DFT results

Calculations on PdZn3 (space group #59) with DFT-r2SCAN yield a B0 of 130 GPa. With DFT-HSE06, we obtain for GdAuO3 (space group #57) a calculated minimum direct band gap of 3.67 eV and a calculated E_gap with SO coupling of 3.63 eV. Calculations on YMg2Ge2 (space group #139) with DFT-r2SCAN (remark: metallic, and in good metals electrons carry most of the heat) yield a bulk-to-shear modulus ratio of 2.70, a compressional wave velocity of 4.74 km s⁻¹, a shear sound velocity of 2.36 km s⁻¹, an average sound velocity of 2.65 km s⁻¹, a θD of 286 K and a theoretical minimum κL of 0.69 W/(m·K). Calculations on RaPtH6 (space group #166) with DFT-r2SCAN yield an energy offset between the first and second valence bands of 0.00 eV. With DFT-HSE06, we obtain for NaCuAl2Se4 (space group #121) a calculated minimum direct band gap of 2.24 eV and a calculated E_gap with SO coupling of 2.20 eV. With DFT-r2SCAN, we obtain for Zr3MnIr2 (space group #123) a DOS at the Fermi level (SOC included) of 0.61 per eV per atom and a binding energy per atom relative to free atoms (SOC included) of 6.07 eV atom⁻¹. Calculations on CrPdAu2 (space group #123) with DFT-r2SCAN yield a magnetic moment of 0.00 μB per atom. Calculations on InGeF3 (space group #8) with r2SCAN+rVV10 yield an average partial charge on indium by Bader partitioning of 0.89 e, an average partial charge on germanium by Bader partitioning of 1.49 e and an average partial charge on fluorine by Bader partitioning of -0.79 e.